First-principles data

crystal	system	functional	remark	binding energy of the Cu 2p3/2 photoemission line (zero at the Fermi level, calibrated using one measured line) [eV]	Cu 2p3/2 relative binding energy (substrate line set to zero) [eV]
clean Cu(111)	surface Cu atom (bonded to 9 Cu, and to O of the adsorbate; 0.2 Å above the adsorbate-free surface's top heavy atom; one of 2 alike) beside intact adsorbed Hf(OtBu)4, θ = 0.67 nm⁻²	RPBE ΔSCF on r²SCAN+rVV10 geometries	its lab check passed, but had no case like this	932.39	-0.42